LDA run on hexagonal NaGeP (space group P63mc, hexagonal) (remark: doubtful: it includes the strain energy of another functional's geometry) finished: ΔHf = -0.3 eV/atom
r²SCAN+rVV10 run on LiTa3O8 (space group P21/c) finished: ΔHf = -3.1 eV/atom
PBEsol+DMFT run on trigonal Sr3Ti2RhO9 (space group P-3m1, trigonal) finished: long-time d-shell moment in the paramagnet (maximum over sites) = 0.676 μB, largest instantaneous d-shell magnetic moment = 1.389 μB
r2SCAN run on Ni5PdAgBi (space group Amm2) finished: DOS within ~0.4 eV of EF = 0.893 states/eV per atom, spin polarization P close to the Fermi level = -51.89 %, polycrystalline shear modulus in the Voigt-Reuss-Hill approximation = 51.73 GPa, isotropic Young's modulus in the Voigt–Reuss–Hill (VRH) scheme = 139.6 GPa, highest spin magnetic moment among all atomic sites = 0.487 μB, energy of mixing ΔE_mix (reference states: Pd6AgBi and Ni6AgBi, both in space group P4/mmm) = 24.25 meV per atom
MACE-MPA-0 (machine-learned potential) run on tetragonal Y2TaBiO8 (space group I-4m2, tetragonal) finished: mean atomic volume = 16 Å³/atom
r2SCAN run on orthorhombic Ti3Nb3Si4 (space group Amm2, orthorhombic), hafnium at the titanium position (6-fold site), 1/9 substitution finished: substitution energy E_sub = 0.1 eV
HSE06 run on trigonal BaPbOsO6 (space group P312, trigonal), neutral lead self-interstitial, 27-atom simulation cell, with respect to the elemental phases finished: formation energy E_f = -1.0 eV
SevenNet-0 (machine-learned potential) run on orthorhombic Co5Ag3 (space group Imm2, orthorhombic) finished: bulk elastic modulus = 142 GPa
PET-MAD-S 1.6 (machine-learned potential) run on monoclinic InGa4AsSb4 (space group Cm, monoclinic) finished: ΘD (elastic) = 247.9 K
HSE06 run on triclinic K2MnHgCl6 (space group P-1, triclinic) (remark: not the ground state) finished: mean atomic volume = 27 Å³/atom
PBEsol run on hexagonal Cs2AgAuTe2 (space group P-6m2, hexagonal) finished: mean atomic volume = 36 Å³/atom
PBEsol run on orthorhombic Y2FeIn8 (space group Cmmm, orthorhombic) (remark: not the ground state; doubtful) finished: unit cell dimension a = 6.366 Å, b-axis lattice constant = 6.390 Å, lattice parameter c = 12.07 Å
HSE06 run on orthorhombic Ga4NP2As (space group Pmm2, orthorhombic), neutral missing arsenic atom, supercell of 32 atoms finished: computed occupied-unoccupied gap = 0.000 eV
r2SCAN run on RuSeTe (space group P21/c), (001) surface, 12.3 Å film finished: electron affinity = 4.1 eV
r²SCAN+D3(BJ) run on (001) orthorhombic SrMgGe surface (space group Pnma, orthorhombic), d_slab = 8.5 Å finished: electron affinity = 2.2 eV
LDA run on RuCu3Al6 (space group P3m1), Pb substituting for Al (site 1 of 6), 1 in 18 finished: DOS within ~0.4 eV of EF = 0.230 states/eV per atom